Simulation summary

| Crystal | Symmetry | System | Theory | Remark | Result |
|---|---|---|---|---|---|
| TaSnS$_2$Se$_2$ | No. 156 | - | PBE+D3(BJ) | - | cell parameter a 3.575 Å; lattice constant c 11.86 Å; D$_{calc}$ 6.599 g cm⁻³; mean nearest-neighbour distance 2.569 Å; shortest bond length from Sn to its first coordination sphere 2.560 Å; longest Sn bond length in the first coordination shell 2.661 Å |
| CdSn3S4 | P4mm | - | DFT (PBEsol) | doubtful | average DOS within approximately ±0.2 eV of the Fermi level 0.114 states/eV per atom |
| P$_2$CO$_5$ | No. 44 | - | PBE+D3(BJ) | - | enthalpy of formation -0.8 eV per atom |
| GaAlAs2 | P3m1 | -2.4% biaxial strain in the (0001) plane, other dimensions held | GFN1-xTB (tight binding) | - | lowest optical-branch frequency at the BZ center (negative for an imaginary mode) 35.71 cm-1 |
| SnSSe | No. 160 | - | r2SCAN meta-GGA | - | calculated E$_g$^dir 1.010 eV |
| Ag$_2$InSb (silver indium antimonide) | No. 51 | - | DFT-LDA | - | enthalpy of formation 0.1 eV per atom |
| Y$_2$Si$_3$As$_4$O$_3$ | No. 113 | - | DFT (PBE) | - | D$_{calc}$ 4.182 g cm⁻³; mean nearest-neighbour distance 2.066 Å; cell parameter a 9.494 Å; lattice constant c 5.372 Å; average distance from the As site to its 2 nearest neighbors 2.333 Å |
| MnPdGa | P-62m | - | DFT (PBE) | - | maximum local spin moment 3.680 μB |